{"formula": "the gas-phase dissociative ionization e⁻ + RhCp(vtms) → Rh(vtms)⁺ (rearranged) + Cp + 2 e⁻", "case": "vtms: vinyltrimethylsilane", "xc": "r2SCAN-D4//ωB97X-D3(BJ)", "remark": "not checked against measurements", "thermodynamic energy threshold E_thr at 0 K [eV]": 9.64}
{"formula": "gas-phase dissociative ionization Fe(CO)3(thf) + e⁻ → Fe(CO)3 + C4H8O⁺ + 2 e⁻", "case": "thf: tetrahydrofuran", "xc": "r2SCAN-D4//ωB97X-D3(BJ)", "remark": "not checked against measurements", "thermodynamic energy threshold E_thr at 0 K [eV]": 10.05}
{"formula": "the gas-phase dissociative electron attachment e⁻ + Cr(CO)4(NMe3) → Cr(CO)4⁻ + NMe3", "xc": "ωB97M-V//ωB97X-D3(BJ)", "remark": "not checked against measurements", "thermodynamic energy threshold E_thr at 0 K [eV]": -0.09}
{"formula": "gas-phase dissociative electron attachment e⁻ + VPhCl3 → VPhCl2 + Cl⁻", "xc": "r2SCAN-D4//ωB97X-D3(BJ)", "remark": "not checked against measurements", "thermodynamic energy threshold E_thr at 0 K [eV]": 0.18}
{"formula": "gas-phase dissociative ionization e⁻ + Fe(dmbd)(CO)3 → Fe(CO)3⁺ + dmbd + 2 e⁻", "case": "dmbd: 2,3-dimethylbutadiene", "xc": "PBE0-D3(BJ)//ωB97X-D3(BJ)", "remark": "not checked against measurements", "thermodynamic energy threshold E_thr at 0 K [eV]": 9.44}
{"formula": "gas-phase ion-pair formation e⁻ + PH2(NMe2) → PH2⁻ + NMe2⁺ (rearranged) + e⁻", "xc": "B2GP-PLYP-D3(BJ)//ωB97X-D3(BJ)", "remark": "not checked against measurements", "thermodynamic energy threshold E_thr at 0 K [eV]": 7.38}
{"formula": "gas-phase dissociative electron attachment e⁻ + SePhCl → SePh⁻ + Cl", "xc": "CCSD(T)//ωB97X-D3(BJ)", "remark": "not checked against measurements", "thermodynamic energy threshold E_thr at 0 K [eV]": 0.21}
{"formula": "gas-phase dissociative electron attachment e⁻ + ScH(iPr)2 → Sc(iPr)2 + H⁻", "xc": "CCSD(T)//ωB97X-D3(BJ)", "remark": "not checked against measurements", "thermodynamic energy threshold E_thr at 0 K [eV]": 2.59}
{"formula": "gas-phase dissociative ionization e⁻ + InCl2(NEtMe) → InCl(NEtMe) + Cl⁺ + 2 e⁻", "xc": "CCSD(T)//ωB97X-D3(BJ)", "remark": "not checked against measurements", "thermodynamic energy threshold E_thr at 0 K [eV]": 16.65}
{"formula": "gas-phase dissociative electron attachment e⁻ + MnCp(CO)2(PF3) → Mn(CO)2(PF3)⁻ + Cp", "xc": "r2SCAN-D4//ωB97X-D3(BJ)", "remark": "not checked against measurements; the double hybrid and the other functionals disagree; a ground state's spin is unsure", "thermodynamic energy threshold E_thr at 0 K [eV]": 3.05}
{"formula": "gas-phase dissociative ionization e⁻ + BMe2(SiMe3) → BMe2⁺ + SiMe3 + 2 e⁻", "xc": "B2GP-PLYP-D3(BJ)//ωB97X-D3(BJ)", "remark": "not checked against measurements", "thermodynamic energy threshold E_thr at 0 K [eV]": 9.56}
{"formula": "the gas-phase ion-pair formation e⁻ + GaH2(NMe2) → GaH2⁻ + NMe2⁺ (rearranged) + e⁻", "xc": "CCSD(T)//ωB97X-D3(BJ)", "remark": "not checked against measurements", "thermodynamic energy threshold E_thr at 0 K [eV]": 8.11}
{"formula": "the gas-phase ion-pair formation e⁻ + YCl2(OtBu) → YCl2⁻ + OtBu⁺ (rearranged) + e⁻", "xc": "ωB97M-V//ωB97X-D3(BJ)", "remark": "not checked against measurements", "thermodynamic energy threshold E_thr at 0 K [eV]": 9.43}
{"formula": "gas-phase dissociative ionization e⁻ + MnCp(C2H4)(CO)2 → MnCp(CO)2 + C2H4⁺ + 2 e⁻", "xc": "PBE0-D3(BJ)//ωB97X-D3(BJ)", "remark": "not checked against measurements; the double hybrid and the other functionals disagree; a ground state's spin is unsure", "thermodynamic energy threshold E_thr at 0 K [eV]": 11.38}
{"formula": "gas-phase ion-pair formation e⁻ + SiCl2(SMe) → SiCl2⁻ + SMe⁺ (rearranged) + e⁻", "xc": "ωB97M-V//ωB97X-D3(BJ)", "remark": "not checked against measurements", "thermodynamic energy threshold E_thr at 0 K [eV]": 8.54}
{"formula": "gas-phase ion-pair formation e⁻ + GaF3(NHMe2) → GaF2(NHMe2)⁺ + F⁻ + e⁻", "xc": "CCSD(T)//ωB97X-D3(BJ)", "remark": "not checked against measurements", "thermodynamic energy threshold E_thr at 0 K [eV]": 9.23}